Simulation summary

compound	symmetry	method	result
Sn5Te6	R-3m, No. 166	rev-vdW-DF2	ΔE_f -0.27 eV atom⁻¹
Ga4Al2As3Bi3	P3m1	DFT (PBEsol)	bulk elastic modulus 52 GPa